compound & case & functional & remark & quadrupole coupling C_Q of ⁷¹Ga [MHz] \\
\hline
amorphous InGaZnO4 (cooled at 3 K/ps) & Ga atom (bonded to 4 O; 3.98 Å from the defect) at an O vacancy (charge 0; the missing O was bonded to 2 Ga and 1 Zn; nearest metals Ga at 1.4 Å, Zn at 1.4 Å, Ga at 2.1 Å, Zn at 3.5 Å and Zn at 3.6 Å) & HSE06 on r2SCAN geometries & such values missed their lab check; a learned potential made the glass & -9.1 \\
Ga$_2$O$_3$ with an amorphous structure & Ga atom (bonded to 4 O at 1.85 to 1.89 Å), sample 3, generated by quenching, no defect introduced & HSE06 on r2SCAN geometries & such values missed their lab check; a learned potential made the glass & 2.3 \\